Simulation summary

DFT-HSE06 gives nitrogen vacancy (V_N) in the vicinity of the Al2O3/GaN(0001) interface (0.9 Å into the GaN from interface 2 (N-face (000-1) GaN against Al2O3), site bonded to 1 Al + 3 Ga) (remark: one site in one model; shallow levels aren't counted) an equilibrium charge state with EF = E_VBM of GaN of 3 e and a thermodynamically stable charge state at EF = E_CBM in GaN of 1 e. HISS gives an N dangling bond (backed by three Ga) with S in place of the N near the interface of Al2SiO5 on GaN(0001) (depth 1.2 Å in the GaN, N-polar (000-1) face against Al2SiO5, interface 2) (remark: one site in one model; shallow levels aren't counted) an equilibrium charge state with EF = E_VBM of GaN of 1 e and a thermodynamically stable charge state at EF = E_CBM in GaN of 0.00 e.